Calculated properties

Within r2SCAN+DMFT at 600 K, paramagnetic, monoclinic O₅V₂Zr (C2/c) (double counting: following, bands: r2scan, kelvin: 600) is found to have a maximum single-axis long-lived local moment of the paramagnetic phase from DMFT of 1.92 μ_B and a maximum root-mean-square z component of the instantaneous local moment in DMFT of 2.13 μ_B.

Within r2SCAN+DMFT at 600 K with a fixed double counting, paramagnetic, tetragonal FeNb₂ (I4/mmm) (double counting: fixed, bands: r2scan, kelvin: 600) is found to have a maximum single-axis long-lived local moment of the paramagnetic phase from DMFT of 0.70 μ_B and a maximum root-mean-square z component of the instantaneous local moment in DMFT of 1.86 μ_B.

Within PBEsol+DMFT at 600 K, paramagnetic, tetragonal Cu₂O₄Si (I4₁/amd) (double counting: following, bands: pbesol, kelvin: 600) is found to have a maximum single-axis long-lived local moment of the paramagnetic phase from DMFT of 0.90 μ_B and a maximum root-mean-square z component of the instantaneous local moment in DMFT of 0.94 μ_B.

tetragonal O₂V (P4/nmm) (double counting: following, bands: r2scan, kelvin: 600) was studied in r2SCAN+DMFT at 600 K, paramagnetic, where its maximum single-axis long-lived local moment of the paramagnetic phase from DMFT equals 1.00 μ_B and its maximum root-mean-square z component of the instantaneous local moment in DMFT equals 1.59 μ_B.

spinel Cu₂GeO₄ (I4₁/amd) (double counting: following, bands: pbesol, kelvin: 600) was studied in PBEsol+DMFT at 600 K, paramagnetic, where its maximum single-axis long-lived local moment of the paramagnetic phase from DMFT equals 0.90 μ_B and its maximum root-mean-square z component of the instantaneous local moment in DMFT equals 0.95 μ_B.

Within r2SCAN+DMFT at 600 K with U = 4.2 eV, paramagnetic, SrTcO3 (Pnma) (u: 4.2, double counting: following, bands: r2scan, kelvin: 600) is found to have a maximum single-axis long-lived local moment of the paramagnetic phase from DMFT of 2.47 μ_B and a maximum root-mean-square z component of the instantaneous local moment in DMFT of 2.73 μ_B.

tetragonal CuF₄Pb (I4/mcm) (double counting: following, bands: r2scan, kelvin: 600) was studied in r2SCAN+DMFT at 600 K, paramagnetic, where its maximum single-axis long-lived local moment of the paramagnetic phase from DMFT equals 0.93 μ_B and its maximum root-mean-square z component of the instantaneous local moment in DMFT equals 0.97 μ_B.

Cu2Mn4WTe8 (P-42m) (double counting: following, kelvin: 600) was studied in r2SCAN+DMFT at 600 K, paramagnetic, where its maximum single-axis long-lived local moment of the paramagnetic phase from DMFT equals 4.66 μ_B.

Within r2SCAN+DMFT at 600 K with a fixed double counting, paramagnetic, hexagonal Ge₅Mn₆SiTa₃Ti₃ (P6̄2m) (double counting: fixed, bands: r2scan, kelvin: 600) is found to have a maximum single-axis long-lived local moment of the paramagnetic phase from DMFT of 0.80 μ_B.